formula & space group & method & remark & relative energy E$_{rel}$ (reference: F$\bar{4}$3m ordering) [meV atom⁻¹] \\
\hline
TiCoNiAl & P4222 & optB86b-vdW & doubtful: it includes the strain energy of another functional's geometry & 78.48 \\
intermetallic HfFeRhIn & P4/nmm & MACE-MPA-0 (machine-learned potential) & - & -12.60 \\
sodium barium cadmium antimonide (NaBaCdSb) & P4$_2$/mmc & SevenNet-0 (machine-learned potential) & - & 22.01 \\